Calculated properties

TaPtS4 (#10) by rev-vdW-DF2 => V/N 19.6 A^3/atom
marcasite-type osmium diphosphide (#58) by PBEsol (remark: without LO-TO splitting) => maximum zone-center phonon frequency (no LO-TO splitting) 537 cm-1
TiSn3S4Se4 (#12), uniaxial strain ∥ [001]: -1.2% by PBEsol => V/N 23.7 A^3/atom
Tl2Ni2Si2O7 (#40) by r2SCAN => calculated band gap on the k-point mesh, which may exceed the true gap (0 if below 0.1 eV) 1.75 eV
SnSi2O6 (#21) by mBJ (remark: doubtful) => hole eff. mass (directional harmonic avg.) 2.622 m₀
Li2SrSnS4 (I-42m), +2.4% uniaxial strain along [100] by r2SCAN (remark: doubtful) => average electron effective mass 0.72 m₀
Rb2O6BrCl (Cm) by SevenNet-l3i5 (machine-learned potential) => Hill shear modulus 8.01 GPa, Young's modulus (Voigt–Reuss–Hill average) 20.36 GPa
alpha-PbO (P4/nmm) by r2SCAN+rVV10 => average electron effective mass 0.32 m₀